First-principles data

| Compound | Space group | Case | Method | Total magnetic moment per atom [μ_B/atom] |
|---|---|---|---|---|
| UCo$_5$Si$_3$ | P4/mmm, #123 | +1.5% biaxial strain in the (001) plane | PBEsol | 0.6 |
| NbTaCo$_3$Ir | R3m, #160 | - | mBEEF | 0.8 |